Computed values

## R-3m NaHoS2(10-14) contacted by P63mc MoN(10-10)
r2SCAN+rVV10 with HSE06 band edges results
remark: this method failed a lab check: a barrier's change between two metals on one substrate; 4f levels left out
Schottky barrier Φ_n: 1.03 eV
Schottky barrier Φ_p: 2.08 eV

## C2/c Nb2O5(100) contacted by I4/mcm CuAl2(110)
r2SCAN+rVV10 with HSE06 band edges results
remark: this method failed a lab check: a barrier's change between two metals on one substrate
Schottky barrier Φ_n: 0.315 eV
Schottky barrier Φ_p: 3.79 eV

## Pd(111) in contact with CaO(001)
r2SCAN+rVV10 with HSE06 band edges results
Schottky barrier Φ_n: 3.16 eV

## P4/nmm ThOTe(001) contacted by R-3m PtCoO2(01-12)
r2SCAN+rVV10 with HSE06 band edges results
remark: this method failed a lab check: a barrier's change between two metals on one substrate
Schottky barrier Φ_n: -0.106 eV
Schottky barrier Φ_p: 0.647 eV

## Pnnm OsAs2(101) contacted by Fm-3m TiN(100)
r2SCAN+rVV10 with HSE06 band edges results
remark: this method failed a lab check: a barrier's change between two metals on one substrate
Schottky barrier Φ_n: 0.108 eV
Schottky barrier Φ_p: 1.15 eV

## Fd-3m La2Zr2O7(110) contacted by Pm-3m YZn(110)
r2SCAN+rVV10 with HSE06 band edges results
remark: this method failed a lab check: a barrier's change between two metals on one substrate
Schottky barrier Φ_n: 1.24 eV
Schottky barrier Φ_p: 4.30 eV

## P21/c Ba2TiO4(001) contacted by Fm-3m InTe(100), lattice match 2
r2SCAN+rVV10 with HSE06 band edges results
remark: this method failed a lab check: a barrier's change between two metals on one substrate
Schottky barrier Φ_n: 3.29 eV
Schottky barrier Φ_p: 2.48 eV

## Cr(110) in contact with Ti-terminated PbTiO3(100)
r2SCAN+rVV10 with HSE06 band edges results
Schottky barrier Φ_n: 0.162 eV